Computed values

YPu4O10 (I4/m) by r2SCAN+U → mean Bader charge on yttrium atoms 2.27 e, mean Bader charge on plutonium atoms 2.54 e, mean Bader charge on oxygen atoms -1.24 e
V3Mo (Fm-3m) by r²SCAN → volume-normalized absorption cross section of a small nanosphere in water (400–700 nm) 10 μm²/μm³, volume-normalized absorption cross section of a small nanosphere in water (700–1350 nm) 4.6 μm²/μm³
YIrIn5 (P4/mmm) by r²SCAN → number of electrons in occupied 5p states per In atom 2.0, In 5p-band center vs. EF (occupied states) -3.54 eV
Sr2IrPt3As4 (P-4m2) by r²SCAN → density of states at the Fermi energy 0.66 per eV per atom
CrCoIr2 (Cmcm) by r²SCAN → volume-normalized absorption cross section of a small nanosphere in water (400–700 nm) 7.3 μm²/μm³, volume-normalized absorption cross section of a small nanosphere in water (700–1350 nm) 2.8 μm²/μm³
K3ScV2O8 (P-3m1) by r²SCAN → abs(CQ) for V 3.38 MHz, highest pure quadrupole resonance frequency of vanadium 0.724 MHz
Sr6As2PCl3 (C2/m) by r2SCAN+rVV10 → number of electrons in occupied 3p states per Cl atom 5.8, VBM-referenced center of mass of the occupied Cl 3p partial DOS -5.05 eV
CrFeRh (I4mm) by r²SCAN → absorptive part of the interband relative permittivity at 3 eV 20, absorptive part of the interband relative permittivity at 5 eV 8.2
Sc8Ti (I4/mmm) by r²SCAN → ε1 at 633 nm -2.0, ε2 at 633 nm 13
Sc4ZrAl2 (R-3m) by r²SCAN → number of electrons in occupied 3d states per Sc atom 1.8, Sc 3d-band center vs. EF (occupied states) -1.18 eV, number of electrons in occupied 4d states per Zr atom 3.2, Zr 4d-band center vs. EF (occupied states) -1.35 eV, number of electrons in occupied 3p states per Al atom 2.7, Al 3p-band center vs. EF (occupied states) -1.97 eV
LaCuSnS3 (Cmcm) by r2SCAN shifted to the HSE06 gap → computed energy difference ΔE (absorption onset minus band gap) 0.30 eV, direct absorption edge (α = 10 μm⁻¹) 2.89 eV, α_dir(589 nm) 0.00 per μm, η_max of an ideal 0.5 μm thick solar cell (direct transitions only) 14.9 %
Sr2CuGe (P2_1/m) by r²SCAN → computed band gap 0.0 eV
Ca2RhPtZn (Imm2) by r²SCAN → volume-normalized absorption cross section of a small nanosphere in water (400–700 nm) 19 μm²/μm³, volume-normalized absorption cross section of a small nanosphere in water (700–1350 nm) 7.6 μm²/μm³
Pb3Bi2O8 (C2/m) by r²SCAN → energy separation between the two highest valence bands 0.15 eV
Ge3S2Cl2 (C2/m) by HSE → computed band gap 1.4 eV
Ca2Pt12Ge7 (P-3) by r²SCAN → resistivity–mean free path product along the worst axis 30.5 ×10⁻¹⁶ Ω m²